Relaxed structures from a DFT study of interstitial O at the 30° Shockley partial in C (Fd-3m)

They can include metastable forms and reference structures, such as a clean host or a free molecule. Learned potentials proposed many of the starting structures, and made any amorphous part.

The defect in the dipole's cell (C576O), relaxed in r2SCAN:
577
Lattice="13.4648 -12.3769 0.6472 12.7765 12.3769 -0.4994 0 0 10.0687" pbc="T T T"
C 7.858 4.357 -0.154
C 7.857 5.922 -0.168
C 10.814 3.851 -0.054
C 15.179 3.864 -0.05
C 16.618 4.388 -0.084
C 16.61 5.917 -0.09
C 9.33 6.431 -0.101
C 18.055 6.434 -0.132
C 9.342 7.983 -0.078
C 9.402 1.782 -0.023
C 13.772 1.803 0.004
C 10.848 2.31 -0.018
C 15.207 2.326 -0.023
C 12.268 4.368 -0.044
C 12.258 5.909 -0.05
C 13.712 6.422 -0.048
C 13.721 7.962 -0.03
C 10.818 8.487 -0.032
C 15.171 8.472 -0.042
C 10.856 10.03 0.021
C 15.194 10.011 -0.004
C 12.33 10.546 0.041
C 8.116 -0.292 0.133
C 9.508 0.237 0.075
C 8.142 -1.853 0.205
C 6.737 -3.941 0.31
C 6.735 -2.454 0.302
C 5.281 -4.428 0.373
C 19.829 -3.809 0.365
C 3.852 -1.859 0.47
C 21.356 -1.762 0.601
C 3.884 -0.281 0.563
C 2.503 0.251 0.627
C 2.628 1.816 0.745
C 25.876 -0.264 0.769
C 24.455 0.265 0.806
C 4.129 2.318 0.807
C 21.492 -0.217 0.862
C 4.161 3.865 0.867
C 21.665 2.389 0.988
C 21.682 3.912 1.005
C 5.645 4.361 0.982
C 20.225 1.916 1.097
C 8.608 3.842 1.143
C 18.787 4.415 1.103
C 18.783 5.933 1.102
C 7.122 6.453 1.052
C 18.898 -1.63 1.212
C 6.026 -0.436 1.202
C 18.818 -0.114 1.178
C 7.182 1.745 1.157
C 15.944 1.817 1.236
C 8.639 2.294 1.189
C 17.371 2.35 1.184
C 13.003 3.855 1.223
C 17.349 3.883 1.162
C 10.072 4.364 1.183
C 14.449 4.372 1.211
C 10.065 5.912 1.175
C 14.439 5.909 1.205
C 11.529 6.424 1.205
C 15.886 6.424 1.183
C 11.542 7.968 1.226
C 15.89 7.955 1.195
C 13.004 8.48 1.24
C 14.572 -0.252 1.321
C 11.657 0.252 1.329
C 15.999 0.275 1.286
C 11.593 1.795 1.264
C 13.035 2.314 1.254
C 13.038 10.023 1.284
C 14.494 10.538 1.283
C 11.745 -10.543 1.387
C 13.204 -10.028 1.389
C 13.238 -8.485 1.431
C 14.702 -7.973 1.447
C 11.789 -4.375 1.449
C 13.235 -3.858 1.438
C 13.199 -2.317 1.402
C 17.55 -2.277 1.416
C 10.287 -1.815 1.415
C 14.64 -1.796 1.388
C 10.226 -0.272 1.358
C 7.346 0.203 1.352
C 20.194 0.45 1.418
C 10.35 -7.959 1.469
C 10.354 -6.427 1.479
C 14.713 -6.428 1.465
C 11.801 -5.913 1.459
C 16.179 -5.915 1.496
C 16.171 -4.365 1.484
C 8.887 -3.882 1.494
C 17.638 -3.833 1.516
C 8.861 -2.345 1.462
C 19.12 -6.446 1.624
C 7.457 -5.935 1.557
C 7.451 -4.416 1.554
C 6.009 -1.909 1.55
C 20.602 -4.347 1.709
C 4.558 -3.915 1.657
C 4.573 -2.392 1.673
C 22.086 -3.869 1.818
C 4.737 0.214 1.796
C 22.114 -2.333 1.897
C 23.614 -1.824 1.937
C 1.782 -0.271 1.868
C 0.363 0.258 1.905
C 23.732 -0.26 2.047
C 22.344 0.262 2.109
C 4.864 1.766 2.061
O 19.803 -1.622 2.165
C 22.382 1.848 2.197
C 6.386 2.247 2.306
C 6.386 3.824 2.29
C 19.502 3.937 2.348
C 20.959 4.424 2.288
C 18.095 1.85 2.444
C 19.503 2.45 2.353
C 7.861 4.353 2.362
C 16.623 4.384 2.435
C 7.862 5.916 2.353
C 16.612 5.915 2.428
C 9.334 6.427 2.419
C 18.058 6.433 2.386
C 9.352 7.977 2.446
C 18.113 0.286 2.493
C 9.394 1.781 2.497
C 13.778 1.801 2.522
C 10.845 2.307 2.501
C 15.213 2.322 2.496
C 10.813 3.85 2.463
C 15.182 3.862 2.468
C 12.268 4.367 2.473
C 12.259 5.908 2.467
C 13.713 6.422 2.469
C 13.724 7.963 2.486
C 10.824 8.485 2.49
C 15.177 8.474 2.475
C 10.864 10.029 2.545
C 15.207 10.016 2.511
C 13.911 -10.551 2.634
C 12.461 -1.804 2.649
C 12.404 -0.26 2.596
C 16.725 -0.236 2.57
C 9.468 0.239 2.605
C 13.836 0.258 2.573
C 12.331 10.545 2.561
C 11.043 -10.019 2.673
C 15.385 -10.035 2.658
C 11.068 -8.478 2.708
C 15.424 -8.491 2.707
C 12.52 -7.967 2.699
C 12.528 -6.426 2.713
C 9.628 -5.918 2.75
C 13.983 -5.913 2.717
C 9.618 -4.387 2.74
C 13.973 -4.371 2.706
C 11.057 -3.865 2.707
C 15.429 -3.855 2.718
C 11.025 -2.325 2.674
C 15.395 -2.312 2.675
C 8.119 -1.835 2.726
C 16.847 -1.778 2.67
C 8.024 -0.301 2.661
C 16.9 -7.987 2.757
C 8.184 -6.437 2.791
C 16.914 -6.433 2.776
C 18.387 -5.921 2.845
C 18.396 -4.353 2.84
C 6.717 -3.899 2.832
C 6.702 -2.354 2.823
C 5.278 -4.419 2.891
C 19.903 -3.882 2.971
C 3.886 -1.858 2.984
C 3.989 -0.301 3.067
C 2.55 0.246 3.126
C 20.049 -2.383 3.188
C 20.261 0.418 3.16
C 21.511 -1.83 3.256
C 25.867 -0.264 3.297
C 21.581 -0.241 3.344
C 24.445 0.264 3.335
C 2.639 1.811 3.256
C 4.134 2.309 3.319
C 4.164 3.86 3.381
C 20.255 1.894 3.531
C 21.675 2.391 3.489
C 21.685 3.913 3.517
C 5.646 4.355 3.498
C 18.788 4.413 3.631
C 18.783 5.932 3.627
C 7.136 6.423 3.59
C 7.16 1.737 3.684
C 8.632 2.287 3.708
C 17.375 2.34 3.711
C 8.606 3.837 3.662
C 13.004 3.854 3.739
C 17.351 3.879 3.685
C 10.072 4.36 3.701
C 14.45 4.371 3.728
C 10.067 5.907 3.695
C 14.439 5.908 3.721
C 11.531 6.421 3.723
C 15.885 6.423 3.7
C 11.546 7.965 3.745
C 15.889 7.953 3.713
C 14.575 -0.255 3.848
C 18.98 -0.231 3.755
C 11.661 0.251 3.838
C 16.003 0.267 3.819
C 11.595 1.795 3.779
C 15.948 1.812 3.76
C 13.037 2.313 3.77
C 13.007 8.478 3.757
C 13.043 10.022 3.8
C 14.499 10.537 3.797
C 11.743 -10.544 3.908
C 13.202 -10.028 3.908
C 13.237 -8.485 3.948
C 13.201 -2.318 3.919
C 10.289 -1.816 3.926
C 14.644 -1.799 3.91
C 10.234 -0.271 3.865
C 7.269 0.201 3.936
C 10.351 -7.959 3.985
C 14.701 -7.974 3.965
C 10.354 -6.427 3.995
C 14.713 -6.429 3.982
C 11.801 -5.913 3.976
C 16.179 -5.918 4.014
C 11.789 -4.375 3.966
C 16.172 -4.37 4.002
C 8.887 -3.883 4.005
C 13.235 -3.859 3.955
C 17.641 -3.851 4.048
C 8.863 -2.345 3.974
C 17.632 -2.309 4.002
C 19.124 -6.457 4.146
C 7.457 -5.936 4.066
C 7.451 -4.417 4.061
C 4.554 -3.919 4.179
C 4.563 -2.4 4.209
C 5.983 -1.905 4.16
C 19.121 -1.79 4.155
C 20.622 -4.409 4.253
C 22.109 -3.889 4.36
C 1.794 -0.272 4.374
C 4.657 0.219 4.379
C 0.374 0.258 4.412
C 22.193 -2.333 4.458
C 23.643 -1.823 4.486
C 5.969 -0.433 4.525
C 23.697 -0.252 4.588
C 22.252 0.297 4.642
C 4.843 1.774 4.59
C 22.355 1.853 4.718
C 6.378 2.257 4.827
C 6.383 3.823 4.811
C 20.961 4.415 4.804
C 19.537 2.347 4.866
C 19.522 3.894 4.86
C 7.862 4.346 4.885
C 7.866 5.901 4.876
C 16.611 5.915 4.944
C 9.339 6.418 4.942
C 18.055 6.433 4.902
C 18.215 0.291 5.02
C 9.402 1.781 5.011
C 13.775 1.801 5.039
C 18.119 1.828 4.958
C 10.848 2.309 5.017
C 15.21 2.322 5.013
C 10.815 3.85 4.981
C 15.181 3.861 4.984
C 12.268 4.367 4.991
C 16.62 4.384 4.95
C 12.259 5.907 4.985
C 13.713 6.422 4.987
C 9.359 7.967 4.969
C 13.723 7.961 5.005
C 10.832 8.481 5.011
C 15.172 8.472 4.993
C 15.195 10.011 5.031
C 13.915 -10.551 5.148
C 12.397 -0.262 5.113
C 16.77 -0.246 5.078
C 9.507 0.237 5.109
C 13.83 0.257 5.09
C 10.885 10.028 5.069
C 12.344 10.544 5.083
C 11.034 -10.021 5.193
C 15.388 -10.037 5.172
C 11.064 -8.479 5.226
C 15.424 -8.494 5.222
C 12.518 -7.968 5.216
C 12.527 -6.427 5.23
C 13.982 -5.915 5.234
C 13.971 -4.373 5.223
C 11.055 -3.865 5.224
C 15.427 -3.857 5.234
C 11.022 -2.325 5.191
C 15.393 -2.314 5.19
C 8.141 -1.854 5.238
C 12.457 -1.805 5.166
C 16.847 -1.79 5.195
C 8.115 -0.292 5.167
C 16.9 -7.991 5.273
C 8.181 -6.437 5.308
C 16.912 -6.439 5.292
C 9.627 -5.919 5.267
C 9.615 -4.386 5.257
C 6.736 -3.941 5.344
C 6.735 -2.455 5.336
C 18.385 -5.931 5.365
C 5.281 -4.428 5.407
C 18.385 -4.37 5.352
C 19.868 -3.852 5.447
C 19.864 -2.269 5.461
C 3.852 -1.859 5.504
C 3.884 -0.281 5.597
C 21.405 -1.777 5.68
C 2.503 0.251 5.662
C 25.881 -0.263 5.806
C 24.461 0.267 5.843
C 2.628 1.815 5.779
C 4.129 2.316 5.842
C 21.512 -0.22 5.917
C 4.161 3.862 5.901
C 21.667 2.389 6.025
C 21.682 3.912 6.039
C 5.644 4.355 6.017
C 20.231 1.905 6.141
C 18.788 4.413 6.136
C 18.783 5.933 6.135
C 7.127 6.434 6.094
C 6.025 -0.437 6.236
C 7.183 1.744 6.192
C 8.639 2.292 6.225
C 17.375 2.343 6.22
C 8.61 3.837 6.181
C 17.351 3.881 6.194
C 10.073 4.361 6.22
C 14.449 4.372 6.244
C 10.068 5.906 6.214
C 14.439 5.909 6.238
C 11.531 6.421 6.242
C 15.886 6.425 6.217
C 15.89 7.956 6.229
C 18.893 -0.208 6.337
C 16.006 0.268 6.323
C 11.592 1.794 6.298
C 15.947 1.813 6.269
C 13.035 2.314 6.287
C 13.003 3.854 6.257
C 11.546 7.965 6.265
C 13.007 8.479 6.278
C 13.045 10.023 6.323
C 14.497 10.537 6.321
C 11.749 -10.542 6.422
C 13.206 -10.028 6.423
C 13.197 -2.318 6.434
C 10.286 -1.815 6.448
C 14.639 -1.8 6.422
C 10.226 -0.272 6.392
C 14.574 -0.255 6.355
C 7.346 0.202 6.386
C 11.656 0.251 6.363
C 13.239 -8.485 6.465
C 10.35 -7.959 6.503
C 14.701 -7.975 6.482
C 10.353 -6.427 6.512
C 14.712 -6.431 6.499
C 11.8 -5.913 6.492
C 16.176 -5.92 6.531
C 11.787 -4.375 6.482
C 16.166 -4.372 6.517
C 8.886 -3.882 6.527
C 13.233 -3.859 6.47
C 8.86 -2.345 6.496
C 17.597 -2.303 6.508
C 20.215 0.432 6.494
C 7.456 -5.935 6.59
C 7.451 -4.416 6.588
C 17.63 -3.853 6.561
C 6.009 -1.909 6.584
C 19.064 -1.758 6.568
C 19.12 -6.457 6.661
C 20.602 -4.379 6.739
C 4.558 -3.915 6.691
C 4.573 -2.392 6.707
C 4.737 0.213 6.83
C 22.088 -3.876 6.854
C 22.125 -2.325 6.92
C 1.784 -0.271 6.903
C 0.365 0.259 6.94
C 23.625 -1.822 6.975
C 23.741 -0.255 7.084
C 22.358 0.278 7.144
C 4.864 1.765 7.096
C 22.389 1.856 7.231
C 6.385 2.246 7.341
C 6.385 3.821 7.326
C 20.959 4.426 7.321
C 19.502 2.454 7.385
C 19.502 3.94 7.38
C 7.86 4.351 7.399
C 7.859 5.914 7.387
C 18.057 6.434 7.418
C 18.114 0.296 7.541
C 9.393 1.78 7.532
C 18.091 1.858 7.475
C 10.845 2.306 7.536
C 15.209 2.325 7.527
C 10.813 3.849 7.498
C 15.181 3.864 7.499
C 12.268 4.366 7.508
C 16.62 4.389 7.464
C 12.259 5.908 7.503
C 16.611 5.918 7.459
C 9.331 6.427 7.454
C 13.714 6.422 7.504
C 9.343 7.981 7.478
C 13.724 7.963 7.522
C 10.82 8.486 7.524
C 15.177 8.474 7.51
C 15.209 10.016 7.547
C 12.401 -0.26 7.628
C 16.72 -0.237 7.603
C 9.468 0.239 7.64
C 13.831 0.259 7.604
C 13.775 1.802 7.554
C 10.858 10.031 7.578
C 12.329 10.546 7.598
C 13.912 -10.55 7.669
C 11.047 -10.014 7.708
C 15.385 -10.036 7.692
C 11.07 -8.475 7.742
C 15.423 -8.493 7.742
C 12.52 -7.966 7.733
C 12.527 -6.427 7.747
C 13.968 -4.373 7.739
C 11.056 -3.865 7.741
C 15.419 -3.857 7.749
C 11.023 -2.325 7.707
C 15.378 -2.314 7.703
C 12.456 -1.804 7.681
C 16.82 -1.787 7.704
C 8.024 -0.301 7.695
C 16.898 -7.989 7.792
C 8.184 -6.436 7.825
C 16.91 -6.438 7.81
C 9.628 -5.918 7.784
C 13.981 -5.915 7.751
C 9.617 -4.387 7.774
C 8.119 -1.835 7.761
C 18.382 -5.927 7.879
C 5.278 -4.418 7.924
C 18.378 -4.365 7.858
C 6.717 -3.898 7.866
C 19.856 -3.836 7.931
C 6.702 -2.353 7.857
C 19.849 -2.261 7.877
C 3.887 -1.858 8.019
C 3.989 -0.301 8.102
C 21.4 -1.779 8.154
C 2.55 0.246 8.161
C 20.265 0.434 8.197
C 25.869 -0.263 8.332
C 2.639 1.811 8.291
C 21.579 -0.223 8.358
C 24.448 0.267 8.369
C 4.134 2.31 8.354
C 4.163 3.861 8.415
C 21.676 2.397 8.522
C 5.645 4.357 8.532
C 20.253 1.907 8.563
C 21.686 3.917 8.551
C 7.121 6.447 8.605
C 7.16 1.738 8.719
C 8.632 2.288 8.744
C 17.364 2.364 8.733
C 8.604 3.839 8.697
C 17.345 3.891 8.712
C 10.07 4.362 8.735
C 18.786 4.419 8.662
C 10.063 5.91 8.728
C 18.782 5.936 8.66
C 15.884 6.423 8.734
C 15.889 7.954 8.748
C 18.949 -0.188 8.757
C 15.985 0.275 8.843
C 11.594 1.795 8.813
C 15.939 1.821 8.788
C 13.035 2.314 8.804
C 13.003 3.855 8.774
C 14.449 4.372 8.761
C 14.438 5.909 8.756
C 11.529 6.423 8.757
C 11.541 7.967 8.778
C 13.004 8.479 8.792
C 13.039 10.022 8.834
C 14.497 10.538 8.832
C 11.745 -10.542 8.943
C 13.203 -10.027 8.943
C 14.627 -1.798 8.936
C 10.233 -0.271 8.9
C 14.562 -0.252 8.876
C 11.659 0.252 8.872
C 13.237 -8.484 8.983
C 10.352 -7.957 9.019
C 14.7 -7.973 9
C 10.354 -6.425 9.03
C 14.711 -6.429 9.016
C 11.801 -5.912 9.01
C 16.175 -5.918 9.047
C 11.787 -4.375 9
C 16.163 -4.369 9.031
C 8.887 -3.882 9.039
C 13.231 -3.859 8.988
C 8.863 -2.345 9.008
C 13.192 -2.317 8.95
C 17.581 -2.29 8.991
C 10.288 -1.815 8.961
C 19.053 -1.74 8.977
C 7.27 0.201 8.971
C 7.457 -5.934 9.1
C 7.451 -4.416 9.095
C 17.624 -3.845 9.066
C 19.118 -6.452 9.175
C 20.591 -4.361 9.247
C 4.554 -3.919 9.213
C 4.563 -2.399 9.244
C 5.984 -1.905 9.195
C 22.075 -3.865 9.369
C 22.104 -2.314 9.429
C 1.794 -0.271 9.409
C 4.658 0.22 9.414
C 0.374 0.258 9.446
C 23.602 -1.816 9.491
C 5.969 -0.433 9.56
C 23.69 -0.251 9.615
C 4.843 1.775 9.625
C 22.25 0.297 9.67
C 22.352 1.855 9.749
C 6.382 3.828 9.843
C 20.961 4.418 9.838
C 6.378 2.259 9.861
C 19.531 2.364 9.892
C 19.52 3.903 9.891
C 18.17 0.363 10.003
C 18.099 1.868 9.966
C 12.395 -0.261 10.147
C 16.741 -0.223 10.092
C 13.825 0.259 10.123
C 13.915 -10.55 10.183
C 11.033 -10.02 10.226
C 15.388 -10.036 10.207
C 11.021 -2.324 10.226
C 15.371 -2.307 10.209
C 12.455 -1.804 10.201
C 16.802 -1.776 10.195
C 11.064 -8.478 10.26
C 15.424 -8.493 10.257
C 12.518 -7.968 10.251
C 16.899 -7.989 10.308
C 8.182 -6.434 10.343
C 12.527 -6.427 10.265
C 16.911 -6.435 10.326
C 9.627 -5.918 10.301
C 13.982 -5.914 10.269
C 9.615 -4.385 10.292
C 13.97 -4.372 10.257
C 11.055 -3.864 10.259
C 15.422 -3.853 10.265
C 19.778 -2.232 10.267
C 18.38 -5.922 10.394
C 18.374 -4.358 10.371
